1. Si(100)-(2×1) with one OH and one H on each dimer (OH all on the same side of the row) and adsorbed TiI4, not dissociated, surface concentration 0.85E14 cm-2: ωB97M-V//r2SCAN+rVV10 (remark: not checked against measurements) adsorption energy (negative if bound) -0.99 eV
2. SiF4 adsorbed on α-cristobalite SiO2(101) with 4.9 Si-CH3 per nm², coverage 0.61 per nm², intact: r2SCAN+rVV10 (remark: not checked against measurements) adsorption energy (negative if bound) -0.25 eV
3. CH2CHOH* on Co(0001): r2SCAN+rVV10//rev-vdW-DF2 (remark: the same calculation in rev-vdW-DF2 missed its lab check) adsorption energy (negative if bound) -1.26 eV, formation energy (against CH4(g), H2O(g) and H2(g)) 2.02 eV
4. adsorbed NH3 on a fluorinated wz-ZnO (10-10) surface carrying 11.9 F atoms per nm², not dissociated, surface concentration 0.75E14 cm-2: HSE06-D3//r2SCAN+rVV10 (remark: not checked against measurements; the surface is metastable, as it has a lower form; a bond of the surface opens) adsorption energy (negative if bound) -1.30 eV
5. benzotriazole adsorbed on β-Si3N4(0001) with 6.0 F and 6.0 NH per nm², coverage 0.67 per nm², intact: RPBE-D3//r2SCAN+rVV10 (remark: not checked against measurements) adsorption energy (negative if bound) -0.59 eV
6. Hf(NMe2)4 adsorbed on hydroxylated monoclinic HfO2(001), with 7.6 bridging OH per nm², not dissociated, surface concentration 0.95E14 cm-2: RPA@PBEsol//r2SCAN+rVV10 (remark: not checked against measurements; at best metastable, as a reacted form is lower in r2SCAN+rVV10) adsorption energy (negative if bound) -2.12 eV
7. acetylacetone (enol) adsorbed on hydroxylated monoclinic ZrO2(-111), with 4.5 bridging OH per nm², not dissociated, surface concentration 0.75E14 cm-2: r2SCAN+rVV10 (remark: not checked against measurements; at best metastable, as a reacted form is lower in r2SCAN+rVV10; a bond of the surface opens) adsorption energy (negative if bound) -1.29 eV
8. SiBr3N(CH3)2/t-WSi2(112) (Si-terminated): rev-vdW-DF2 (remark: this method missed its lab check) adsorption energy (negative if bound) -1.04 eV, formation energy (against CH4(g), NH3(g), SiH4(g), HBr(g) and H2(g)) -1.99 eV
9. NH3 adsorbed on bare α-Al2O3(0001), coverage 0.73 per nm², intact: ωB97M-V//r2SCAN+rVV10 adsorption energy (negative if bound) -1.78 eV
10. Si2H6/Si-terminated NbSi2(10-12) with an I precoverage of 5.2 nm⁻², 1.53 nm² surface supercell: rev-vdW-DF2 (remark: this method missed its lab check on clean surfaces; the surface itself rearranges; an adsorbed state may be short-lived) adsorption energy (negative if bound) -0.44 eV
11. W(NtBu)2(NMe2)2 adsorbed on TiN(111), with a full layer of O in the places of the next N, and H on one O in three, not dissociated, surface concentration 0.62E14 cm-2: vdW-DF2 (remark: not checked against measurements; an idealized termination; at best metastable, as a reacted form is lower in r2SCAN+rVV10) adsorption energy (negative if bound) -1.11 eV
12. Ta(NMe2)5 adsorbed on Ru(0001), with a quarter layer of O in hcp hollows (2×2), coverage 0.99 per nm², intact: vdW-DF2 (remark: not checked against measurements) adsorption energy (negative if bound) -1.32 eV
13. W(CO)6 adsorbed on bare Rh(111), coverage 1.01 per nm², intact: rev-vdW-DF2 (remark: the same calculation in r2SCAN+rVV10 missed its lab check; at best metastable, as a reacted form is lower in r2SCAN+rVV10) adsorption energy (negative if bound) -0.39 eV
14. Br2 adsorbed on bare anatase TiO2(101), coverage 0.86 per nm², intact: RPBE-D3//r2SCAN+rVV10 (remark: not checked against measurements) adsorption energy (negative if bound) -0.42 eV